Calculated properties

InAgMg2S4 in I-42m, no. 121 by HSE06 -> calculated width of the largest electronic gap close to E_F 2.821 eV, calculated HOMO-LUMO energy gap ΔE_HL 2.821 eV
Zn3MgSi2O8 in Imm2, no. 44, Mg-site Au, 1 in 4 by HSE06 -> calculated width of the largest electronic gap close to E_F 2.427 eV, calculated HOMO-LUMO energy gap ΔE_HL 1.339 eV, total spin magnetic moment of the cell 1 μ_B, maximum spin magnetic moment on a single atom 0.425 μ_B
Be2LiNaAs2 in P-3m1, no. 164, neutral Be self-interstitial, 54-atom cell by PBEsol -> calculated width of the largest electronic gap close to E_F 1.086 eV, calculated HOMO-LUMO energy gap ΔE_HL 0.000 eV
InAuBa2O4 in P4/mmm, no. 123 by HLE17 -> calculated width of the largest electronic gap close to E_F 2.276 eV, calculated HOMO-LUMO energy gap ΔE_HL 2.276 eV